Computed values

BaPd2In (space group Pnma) (temperature: melting, phases: both) was studied in ab initio molecular dynamics (r2SCAN, at a learned potential's melting point), where its volume per atom of the crystalline phase at the predicted melting temperature (DFT-MD) equals 25.30 A^3/atom.